Simulation summary

- IrAlBiO6 (P-31c, #163): DFT (r2SCAN) magnetization M 0.00 μB/atom